DFT results

polar orthorhombic (Pca21) Hf0.5Zr0.5O2 with Ti on 12.5% of the cation sites, (111) film at 0% biaxial strain, one quasi-random Hf14Zr14Ti4O64 cell, uniform polarization reversal with the polar and spacer layers swapping roles
functional: r²SCAN+rVV10
mean travel of the anions relative to the cations: 0.550 Å
effective charge of an anion over its travel: -1.96 e

polar orthorhombic (Pca21) Hf0.5Zr0.5O2 with Ba on 6.25% of the cation sites and compensating vacancies on 3.12% of the O sites, film orientation (111), biaxial strain +2%, one Hf15Zr15Ba2O62 SQS, switching path: uniform, via Pbcm, oxygen through the cation planes
functional: r²SCAN+rVV10
remark: the polar phase is strongly distorted
mean travel of the anions relative to the cations: 0.772 Å
effective charge of an anion over its travel: -2.03 e

polar orthorhombic (Pca21) ZrO2 with La on 6.25% of the cation sites and compensating vacancies on 1.56% of the O sites, (001) film at -1% biaxial strain, one quasi-random Zr30La2O63 cell, uniform polarization reversal with oxygen crossing the cation planes, through Pbcm
functional: r²SCAN+rVV10
mean travel of the anions relative to the cations: 0.699 Å
effective charge of an anion over its travel: -2.00 e

wurtzite AlN co-doped with Ca (16.7% of cation sites) and Zr (16.7% of cation sites), ε = +2% (biaxial), (0001) film, Al32Ca8Zr8N48 SQS supercell, collective wurtzite-to-wurtzite inversion via the layered-hexagonal geometry
functional: r²SCAN+rVV10
mean travel of the anions relative to the cations: 0.994 Å
effective charge of an anion over its travel: -3.10 e

O-deficient orthorhombic Pca2_1 HfO2 with uncompensated vacancies on 3.12% of the O sites, (001) thin film, ε_biaxial = +2%, Hf32O62 supercell, coherent switching via Pbcm with oxygen passing through the cation layers
functional: r²SCAN+rVV10
mean travel of the anions relative to the cations: 0.710 Å
effective charge of an anion over its travel: -2.11 e

La,Ce-codoped polar orthorhombic (Pca2_1) Hf0.5Zr0.5O2 with La on 6.25% and Ce on 3.12% of the cation sites and compensating vacancies on 1.56% of the O sites, zero external stress, one special quasi-random Zr15Hf14La2CeO63 cell, domain-wall-free switching with interchange of the spacer and polar layers
functional: r²SCAN+rVV10
mean travel of the anions relative to the cations: 0.499 Å
effective charge of an anion over its travel: -1.96 e

polar orthorhombic (Pca21) HfO2 with Sc on 9.38% of the cation sites and V on 9.38% of the cation sites, zero stress, single Hf26Sc3V3O64 SQS, homogeneous polarization switching via the tetragonal phase
functional: r²SCAN+rVV10
remark: the tetragonal structure is distorted
mean travel of the anions relative to the cations: 0.476 Å
effective charge of an anion over its travel: -1.96 e

polar orthorhombic (Pca21) HfO2 with La on 12.5% of the cation sites and compensating vacancies on 3.12% of the O sites, (001) film at +2% biaxial strain, one quasi-random Hf28La4O62 cell, uniform polarization reversal with oxygen crossing the cation planes, through Pbcm
functional: r²SCAN+rVV10
remark: the polar phase is strongly distorted; includes an atom's hop to another site
mean travel of the anions relative to the cations: 0.864 Å
effective charge of an anion over its travel: -2.04 e

O-deficient orthorhombic Pca2_1 ZrO2 with uncompensated vacancies on 1.56% of the O sites, (001) film, -2% biaxial strain, Zr32O63 supercell, uniform polarization reversal via the tetragonal phase
functional: r²SCAN+rVV10
mean travel of the anions relative to the cations: 0.625 Å
effective charge of an anion over its travel: -2.04 e

polar orthorhombic (Pca21) Hf0.5Zr0.5O2 with Sr on 3.12% of the cation sites and compensating vacancies on 1.56% of the O sites, (001) film at -3% biaxial strain, one quasi-random Zr16Hf15SrO63 cell, uniform polarization reversal with oxygen crossing the cation planes, through Pbcm
functional: r²SCAN+rVV10
mean travel of the anions relative to the cations: 0.667 Å
effective charge of an anion over its travel: -1.94 e

polar orthorhombic (Pca21) Hf0.25Zr0.75O2 with Mg on 3.12% of the cation sites and compensating vacancies on 1.56% of the O sites, zero external stress, one special quasi-random Zr24Hf7MgO63 cell, domain-wall-free switching with interchange of the spacer and polar layers
functional: r²SCAN+rVV10
mean travel of the anions relative to the cations: 0.548 Å
effective charge of an anion over its travel: -1.96 e